First-principles data

Al3Cr5O12 [R3]; r2SCAN+U (remark: the magnetic order is undecided); net magnetic moment 0.15 μB per atom